HSE06 gives Na on Hf's site in monoclinic HfO2 [P21/c] (net spin 1 μB at charge 0 and 0 μB at charge -1, in a metastable form at charge 0) (remark: such barriers missed their lab check, and real ones can be far lower) a classical activation energy for electron capture at charge 0, from the CC diagram of 2.13 eV.